Simulation summary

formula & space group & system & method & remark & result & expt. \\
\hline
BiTeU & P4/nmm, #129 & +2% biaxial strain parallel to (001) & mBEEF & - & DOS near E$_F$ (about ±0.2 eV) 0.997 states/eV per atom; spin polarisation of the electronic states near the Fermi level 79.21 %; max. atomic spin moment m$_s$ 2.720 μ_B & - \\
SSeSi & P2$_1$/c, #14 & uniaxial [001] strain of -1% & LC-ωPBE & - & calculated E$_g$^dir 8.919 eV; median energy of optical excitations 13.01 eV & - \\
ordered Ta$_{0.5}$Nb$_{0.5}$Co$_2$ & P6$_3$mc, #186 & ferromagnetic order & PBEsol & doubtful & max. atomic spin moment m$_s$ 0.178 μ_B & - \\
Fe$_2$Mn$_7$ & P$\bar{6}$2m, #189 & - & optPBE-vdW & - & calculated E$_g$ 0.0 eV & - \\
GeNbO$_8$Si$_2$ & Pm, #6 & - & MACE-MPA-0 (machine-learned potential) & - & frequency of the lowest Γ-point optical mode (negative values denote imaginary frequencies) 138.1 1/cm & - \\
CoFe$_4$Rh & F$\bar{4}$3m, #216 & - & PBEsol & - & incompressibility 213 GPa & - \\
Hf$_6$N$_6$S$_2$Te & P$\bar{3}$1m, #162 & - & AM05 & - & E$_{form}$ -1.8 eV atom⁻¹ & - \\
CoFe$_5$MnPt & Amm2, #38 & under 2.5 GPa pressure & PBEsol & - & DOS near E$_F$ (about ±0.2 eV) 0.820 states/eV per atom; spin polarisation of the electronic states near the Fermi level 9.59 %; max. atomic spin moment m$_s$ 2.792 μ_B & - \\
Hg$_2$PbS$_3$ & P$\bar{3}$m1, #164 & - & r2SCAN & - & calculated E$_g$ 0.0 eV & - \\
C$_5$MoSi$_4$ & R3m, #160 & -1% biaxial strain parallel to (0001) & PBEsol & - & DOS near E$_F$ (about ±0.2 eV) 0.148 states/eV per atom; strain energy E$_s$ 3.949 meV per atom; direction-averaged in-plane stress σ$_{ip}$ (positive for tension) -5.794 GPa & - \\
hcp Ru & P63/mmc & - & GFN1-xTB (tight binding) & - & Debye temperature derived from elastic moduli 478.8 K & Debye temperature = 600 K (hexagonal) \\
SiTi$_5$ & Cmmm, #65 & - & r2SCAN & - & shear modulus (VRH average) 60.69 GPa; polycrystalline Young's modulus (Hill) 157.2 GPa; ν (Hill average) 0.295; longitudinal sound speed in the polycrystalline material 6.744 km/s; S-wave velocity of the polycrystalline material 3.636 km/s; Debye temperature derived from elastic moduli 478.3 K & - \\
CrMnPt4Al2 & P4/mmm & - & PBEsol & not the ground state; without LO-TO splitting & ω$_{max}$(Γ) 321 1/cm & - \\
Ba$_2$S$_2$Te$_2$Zr & I4/mmm, #139 & uniaxial [001] strain of -1.5% & HSE06 & - & calculated E$_g$ 0.6 eV & - \\
ordered FeSbSe$_{0.75}$S$_{0.25}$ & P1, #1 & under 20 GPa pressure & TM & - & calculated E$_g$ 0.8 eV & - \\
IrRhSr$_2$Zn$_4$ & Amm2, #38 & lattice fixed to that of Ca$_2$IrRhZn$_4$ & PBEsol & - & calculated E$_g$ 0.0 eV & - \\